| compound | symmetry | system | functional | remark | result |
|---|---|---|---|---|---|
| full-Heusler InZrNi2 | - | - | r2SCAN + Boltzmann transport with electron-phonon scattering | this method missed its lab check on Hall coefficients for a constant mean free path | ordinary Hall effect (OHE) coefficient at 295 K (weak field, negative for electrons) -0.649 ×10⁻¹⁰ m³/C; lattice-scattering-limited Hall mobility at 295 K 1.3 cm2/V·s |
| SnLuLi | P6_3mc | r2SCAN structure | HSE06 + Boltzmann transport with a constant mean free path | the same calculation in r2SCAN missed its lab check; this method found a gap on its coarse mesh, which may be false; a component's sign depends on the scattering that is assumed | 295 K ordinary Hall coeff. (low field, B along a, − for electrons, + for holes) -4.04 ×10⁻¹⁰ m³/C; ordinary part of the weak-field Hall coefficient at 295 K for H//c (R_H < 0 if electron-like) 2.09 ×10⁻¹⁰ m³/C; orientationally averaged weak-field ordinary Hall coefficient at 295 K -2.00 ×10⁻¹⁰ m³/C |
| In2PdLa | Cmcm | r2SCAN structure, axes a < c < b | LAK + Boltzmann transport with a constant relaxation time | the same calculation in r2SCAN missed its lab check on Hall coefficients for a constant mean free path; a component's sign depends on the scattering that is assumed | 295 K ordinary Hall coeff. (low field, B along a, − for electrons, + for holes) 1.03 ×10⁻¹⁰ m³/C; ordinary Hall coefficient for B ∥ b and ω_cτ ≪ 1 at 295 K (R_H < 0 for electrons) -2.23 ×10⁻¹⁰ m³/C; ordinary part of the weak-field Hall coefficient at 295 K for H//c (R_H < 0 if electron-like) 4.18 ×10⁻¹⁰ m³/C; orientationally averaged weak-field ordinary Hall coefficient at 295 K 0.996 ×10⁻¹⁰ m³/C |
| Hf2S | P63/mmc | r2SCAN structure | LAK + Boltzmann transport with a constant mean free path | the same calculation in r2SCAN missed its lab check | 295 K ordinary Hall coeff. (low field, B along a, − for electrons, + for holes) -15.8 ×10⁻¹⁰ m³/C; ordinary part of the weak-field Hall coefficient at 295 K for H//c (R_H < 0 if electron-like) 1.15 ×10⁻¹⁰ m³/C; orientationally averaged weak-field ordinary Hall coefficient at 295 K -10.2 ×10⁻¹⁰ m³/C |
| InTi2C MAX phase | - | r2SCAN structure | LAK + Boltzmann transport with a constant relaxation time | the same calculation in r2SCAN missed its lab check on Hall coefficients for a constant mean free path; the mean Hall coefficient's sign depends on the scattering that is assumed; so anisotropic that a polycrystal's value can lie far from the mean | 295 K ordinary Hall coeff. (low field, B along a, − for electrons, + for holes) -8.74 ×10⁻¹⁰ m³/C; ordinary part of the weak-field Hall coefficient at 295 K for H//c (R_H < 0 if electron-like) 0.954 ×10⁻¹⁰ m³/C; orientationally averaged weak-field ordinary Hall coefficient at 295 K -5.51 ×10⁻¹⁰ m³/C |
| Ru12Sc2P7 | P-6 | r2SCAN structure | PBEsol + Boltzmann transport with a constant mean free path | the same calculation in r2SCAN missed its lab check; so anisotropic that a polycrystal's value can lie far from the mean | 295 K ordinary Hall coeff. (low field, B along a, − for electrons, + for holes) 5.10 ×10⁻¹⁰ m³/C; ordinary part of the weak-field Hall coefficient at 295 K for H//c (R_H < 0 if electron-like) 0.890 ×10⁻¹⁰ m³/C; orientationally averaged weak-field ordinary Hall coefficient at 295 K 3.70 ×10⁻¹⁰ m³/C |
| In2NiY | Cmcm | r2SCAN structure, axes a < c < b | r2SCAN with spin–orbit coupling + Boltzmann transport with a constant mean free path | the same calculation in r2SCAN missed its lab check | 295 K ordinary Hall coeff. (low field, B along a, − for electrons, + for holes) 2.20 ×10⁻¹⁰ m³/C; ordinary Hall coefficient for B ∥ b and ω_cτ ≪ 1 at 295 K (R_H < 0 for electrons) 5.49 ×10⁻¹⁰ m³/C; ordinary part of the weak-field Hall coefficient at 295 K for H//c (R_H < 0 if electron-like) 3.17 ×10⁻¹⁰ m³/C; orientationally averaged weak-field ordinary Hall coefficient at 295 K 3.62 ×10⁻¹⁰ m³/C |
| Pt2Te3 | R-3m | r2SCAN structure | PBEsol + Boltzmann transport with a constant mean free path | the same calculation in r2SCAN missed its lab check; without dispersion, so weakly bound layers or chains may lie too far apart; so anisotropic that a polycrystal's value can lie far from the mean | 295 K ordinary Hall coeff. (low field, B along a, − for electrons, + for holes) 2.92 ×10⁻¹⁰ m³/C; ordinary part of the weak-field Hall coefficient at 295 K for H//c (R_H < 0 if electron-like) 7.31 ×10⁻¹⁰ m³/C; orientationally averaged weak-field ordinary Hall coefficient at 295 K 4.38 ×10⁻¹⁰ m³/C |
| Pt5HgP | P4/mmm | r2SCAN structure | HSE06 + Boltzmann transport with a constant relaxation time | the same calculation in r2SCAN missed its lab check on Hall coefficients for a constant mean free path; a component's sign depends on the scattering that is assumed | 295 K ordinary Hall coeff. (low field, B along a, − for electrons, + for holes) 0.216 ×10⁻¹⁰ m³/C; ordinary part of the weak-field Hall coefficient at 295 K for H//c (R_H < 0 if electron-like) -0.140 ×10⁻¹⁰ m³/C; orientationally averaged weak-field ordinary Hall coefficient at 295 K 0.097 ×10⁻¹⁰ m³/C |
| Co6ZrGe6 | P6/mmm | r2SCAN structure | LAK + Boltzmann transport with a constant relaxation time | the same calculation in r2SCAN missed its lab check on Hall coefficients for a constant mean free path; so anisotropic that a polycrystal's value can lie far from the mean | 295 K ordinary Hall coeff. (low field, B along a, − for electrons, + for holes) 1.03 ×10⁻¹⁰ m³/C; ordinary part of the weak-field Hall coefficient at 295 K for H//c (R_H < 0 if electron-like) 5.38 ×10⁻¹⁰ m³/C; orientationally averaged weak-field ordinary Hall coefficient at 295 K 2.48 ×10⁻¹⁰ m³/C |
| OsScGe | P-62m | r2SCAN structure | HSE06 + Boltzmann transport with a constant mean free path | the same calculation in r2SCAN missed its lab check; a component's sign depends on the scattering that is assumed; may not be converged; so anisotropic that a polycrystal's value can lie far from the mean; numerically unsure, as it hardly conducts in one direction | 295 K ordinary Hall coeff. (low field, B along a, − for electrons, + for holes) -0.626 ×10⁻¹⁰ m³/C; ordinary part of the weak-field Hall coefficient at 295 K for H//c (R_H < 0 if electron-like) 67.3 ×10⁻¹⁰ m³/C; orientationally averaged weak-field ordinary Hall coefficient at 295 K 22.0 ×10⁻¹⁰ m³/C |
| Co6LiGe6 | P6/mmm | r2SCAN structure | PBEsol + Boltzmann transport with a constant relaxation time | the same calculation in r2SCAN missed its lab check on Hall coefficients for a constant mean free path; the mean Hall coefficient's sign depends on the scattering that is assumed; so anisotropic that a polycrystal's value can lie far from the mean | 295 K ordinary Hall coeff. (low field, B along a, − for electrons, + for holes) -0.777 ×10⁻¹⁰ m³/C; ordinary part of the weak-field Hall coefficient at 295 K for H//c (R_H < 0 if electron-like) -8.88 ×10⁻¹⁰ m³/C; orientationally averaged weak-field ordinary Hall coefficient at 295 K -3.48 ×10⁻¹⁰ m³/C |
| Bi2CuZr6 | P-62m | r2SCAN structure | HSE06 + Boltzmann transport with a constant mean free path | the same calculation in r2SCAN missed its lab check; so anisotropic that a polycrystal's value can lie far from the mean | 295 K ordinary Hall coeff. (low field, B along a, − for electrons, + for holes) 1.32 ×10⁻¹⁰ m³/C; ordinary part of the weak-field Hall coefficient at 295 K for H//c (R_H < 0 if electron-like) 30.4 ×10⁻¹⁰ m³/C; orientationally averaged weak-field ordinary Hall coefficient at 295 K 11.0 ×10⁻¹⁰ m³/C |
| Lu4Ru7Ge6 | Im-3m | r2SCAN structure | LAK + Boltzmann transport with a constant mean free path | the same calculation in r2SCAN missed its lab check; the mean Hall coefficient's sign depends on the scattering that is assumed | ordinary Hall effect (OHE) coefficient at 295 K (weak field, negative for electrons) 1.97 ×10⁻¹⁰ m³/C |
| InMg3 | P6_3/mmc | r2SCAN structure | r2SCAN with spin–orbit coupling + Boltzmann transport with a constant mean free path | the same calculation in r2SCAN missed its lab check; the mean Hall coefficient's sign depends on the scattering that is assumed | 295 K ordinary Hall coeff. (low field, B along a, − for electrons, + for holes) -1.17 ×10⁻¹⁰ m³/C; ordinary part of the weak-field Hall coefficient at 295 K for H//c (R_H < 0 if electron-like) -2.44 ×10⁻¹⁰ m³/C; orientationally averaged weak-field ordinary Hall coefficient at 295 K -1.59 ×10⁻¹⁰ m³/C |
| YAl2 | Fd-3m | r2SCAN structure | HSE06 + Boltzmann transport with a constant relaxation time | the same calculation in r2SCAN missed its lab check on Hall coefficients for a constant mean free path | ordinary Hall effect (OHE) coefficient at 295 K (weak field, negative for electrons) 3.22 ×10⁻¹⁰ m³/C |